| crystal | case | theory | remark | result |
|---|---|---|---|---|
| the aqueous cleavage of the Ta-O bond of TaO(OH)2-OTaO(OH)2 (a cluster model of Ta2O5) by NH3 | 3 further explicit waters, etchant at 1 mol/L, an alternative to the lowest path found, a path on which the metal first binds the new group | LC-ωPBE-D3(BJ)/SMD//B3LYP-D4 | this method missed its lab check; the metal has fewer neighbors than in many solids, so may react far more easily than its film; the metal may hold too few waters; ωB97M-V's barriers on metals are below measured ones; forms with a further bridge, which can be much lower, were left out | Gibbs free energy of activation ΔG‡ at 25 °C for the greatest climb from the reactants or any previously reached minimum 78.3 kJ/mol |
| Sr-doped antipolar orthorhombic Pbca Hf₀.₅Zr₀.₅O₂ with 3.12% Sr on the cation sites and 1.56% charge-compensating O vacancies on the O sites | lattice-matched to the polar phase's (001) plane under +1% biaxial strain, own minimum-energy orientation, cation disorder from a single Zr₁₆Hf₁₅SrO₆₃ SQS | r²SCAN | not checked against measurements | relative energy with respect to the ferroelectric Pca2_1 film -17.2 meV per formula unit |